First-principles data

| compound | case | method | remark | result |
|---|---|---|---|---|
| pristine (101) facet of anatase TiO₂ | S atom (bonded to 2 H, and to Ti of the surface; donating 2 H bonds to O) of intact adsorbed H2S, coverage 0.86 per nm² | PBEsol ΔSCF on r2SCAN+rVV10 geometries | its lab check passed, but had no case like this | binding energy Eb of the sulfur 2p3/2 level with respect to the vacuum level of the surface without adsorbates (calibrated to one measured line) 169.18 eV |
| bare zinc-blende ZnS(110) | surface S atom (bonded to 3 Zn, and to Hf of the adsorbate; 0.1 Å below the adsorbate-free surface's top heavy atom; one of 2 alike) beside intact adsorbed HfCl4, coverage 0.82 per nm² | HSE06 ΔSCF on r2SCAN+rVV10 geometries | its lab check passed, but had no case like this | binding energy Eb of the sulfur 2p3/2 level with respect to the vacuum level of the surface without adsorbates (calibrated to one measured line) 167.15 eV; S 2p3/2 BE shift from the substrate signal 0.09 eV |
| monoclinic HfO₂(1̄11) hydroxylated to 2.3 bridged and 2.3 terminal OH groups/nm² | S atom (bonded to O and Hf of the surface) of adsorbed atomic S, coverage 0.76 per nm² | HSE06 ΔSCF on r2SCAN+rVV10 geometries | its lab check passed, but had no case like this; a bond of the surface opens | binding energy Eb of the sulfur 2p3/2 level with respect to the vacuum level of the surface without adsorbates (calibrated to one measured line) 167.59 eV |
| (101) face of alpha-cristobalite SiO₂ with 2.4 O-bound trimethylsilyl groups and 2.4 OH groups per square nanometre | S atom (in Cl2OS; bonded to O and 2 Cl, and to C of the surface) of reacted SOCl2 (turned into CH3Cl2OS (with CH3 from the slab, on Si)), coverage 0.61 per nm² | HSE06 ΔSCF on r2SCAN+rVV10 geometries | its lab check passed, but had no case like this; one of several forms of this termination; other products may be lower; less sure, as electrons probably drifted into a level that the hole pulls down | binding energy Eb of the sulfur 2p3/2 level with respect to the vacuum level of the surface without adsorbates (calibrated to one measured line) 171.94 eV |
| (2×2)-O/Ru(0001) (0.25 ML, hcp hollow) | S atom (bonded to 2 O, and to 2 Ru of the surface) of intact adsorbed SO2, coverage 0.99 per nm² | RPBE ΔSCF on r2SCAN+rVV10 geometries | - | EB(S 2p3/2) (EF = 0, calibrated to one experimental line) 164.84 eV |
| a-Al₂O₃-coated a-InGa₃Zn₂O₈ | added S atom (bonded to 2 Al at 2.26 to 2.28 Å, 1 Ga at 2.47 Å and 1 In at 2.87 Å; 0.6 Å into the amorphous Al2O3 from the interface) at an O vacancy with added S (charge 0; 0.6 Å into the amorphous Al2O3 from the interface) in a stack | PBEsol ΔSCF on HSE06 geometries | atoms' shifts narrowly missed their lab check; one small model of the interface; includes a wider rearrangement of the stack | core-level S 2p3/2 binding energy (on a scale that puts the mean O 1s line of the amorphous Al2O3 at 531 eV, calibrated to one measured line of each element) 161.56 eV |
| Al₂SiO₅/GaN(0001) interface | added S atom (bonded to 3 Ga at 2.23 to 2.25 Å; 0.6 Å into the GaN from the interface at the N face (000-1) of GaN) at an N dangling bond (backed by three Ga) with S in place of the N (charge 0; 0.6 Å into the GaN from the interface at the N face (000-1) of GaN) in a stack | HSE06 ΔSCF | atoms' shifts narrowly missed their lab check; one small model of the interface | S 2p3/2 BE referenced to the GaN VBM (calibrated to a single experimental peak) 159.96 eV |
| Al2O3 on Al0.25Ga0.75N(0001) | added S atom (bonded to 3 Al at 2.23 to 2.25 Å; 0.7 Å into the Al0.25Ga0.75N from the interface at the N face (000-1) of Al0.25Ga0.75N) at an N dangling bond (backed by three Al) with S in place of the N (charge 0; 0.7 Å into the Al0.25Ga0.75N from the interface at the N face (000-1) of Al0.25Ga0.75N) in a stack | PBEsol ΔSCF on HSE06 geometries | atoms' shifts narrowly missed their lab check; one small model of the interface; the glass has partly ordered | S 2p3/2 BE referenced to the Al₀.₂₅Ga₀.₇₅N VBM (calibrated to a single experimental peak) 160.61 eV |
| clean (0001) surface of cobalt | S atom (bonded to 3 Co of the surface) of reacted COS (split into CO (on Co) and S (on Co)), coverage 1.19 per nm² | r2SCAN ΔSCF on r2SCAN+rVV10 geometries | its lab check passed, but had no case like this; other products may be lower | EB(S 2p3/2) (EF = 0, calibrated to one experimental line) 160.85 eV |
| (111) surface of TiN with a full NH overlayer where the next nitrogen layer would lie | S atom (in CH3O3S, which has no bond to the surface; bonded to 3 O and C) of reacted MeSO3H (split into CH3O3S (with no bond to the surface) and H (on N)), coverage 1.08 per nm² | RPBE ΔSCF on r2SCAN+rVV10 geometries | its lab check passed, but had no case like this; an idealized termination; other products may be lower; the hole is probably overscreened in this small cell | EB(S 2p3/2) (EF = 0, calibrated to one experimental line) 167.72 eV |
| bare (110) face of GaAs | S atom (bonded to 2 H, and to Ga of the surface) of intact adsorbed H2S, coverage 0.74 per nm² | PBEsol ΔSCF on r2SCAN+rVV10 geometries | its lab check passed, but had no case like this | binding energy Eb of the sulfur 2p3/2 level with respect to the vacuum level of the surface without adsorbates (calibrated to one measured line) 168.42 eV |